DFT results

Within DFT-r2SCAN, InGaN2 [Pc] is found to have a cell length a of 6.441 angstrom, a b lattice parameter of 5.802 angstrom and a unit cell dimension c of 6.379 angstrom. A (1 1 0)-oriented surface of B6 Y1 [Pm-3m, cubic] (14.4 Å film) was studied in r2SCAN+SOC (remark: doubtful: it includes the strain energy of another functional's geometry), where its surface energy equals 2.84 J m⁻².